When hydrogen interstitial (H_i) in low-density amorphous InGaZnO4, density 4.75 g/cc (averaged over sites, EF = CBM, ½H2 reference) is calculated with DD-PBE0 (remark: a learned potential made the glass; not checked against measurements; some of its traps are shallow in r2SCAN, and may ionise in a larger cell), the formation energy (charge -1) is -0.42 eV. We ran r²SCAN+SOC on Nb5Ni4P4 (#87) (after r2SCAN structural relaxation) and found that its ballistic conductance per area (across the (001) plane) is 0.344 ×10¹⁵ S/m², its ballistic conductance per area (across the (100) plane) is 0.302 ×10¹⁵ S/m², its ballistic conductance per area (across the (110) plane) is 0.307 ×10¹⁵ S/m², its ballistic conductance per area (across the (101) plane) is 0.338 ×10¹⁵ S/m² and its ballistic conductance per area (across the (111) plane) is 0.333 ×10¹⁵ S/m².